RPBE + defect scattering theory run on nickel monosilicide (NiSi) in Pnma, #62, Si_Ni defect (remark: not checked against measurements) finished: isotropic average of the dilute-limit defect resistivity per at.% = 21.8 μΩ cm per at.%
LAK + defect scattering theory run on Al-Ni compound Al₃Ni in Pnma, #62, V_Al defect, Al 4c site (remark: not checked against measurements) finished: isotropic average of the dilute-limit defect resistivity per at.% = 28.3 μΩ cm per at.%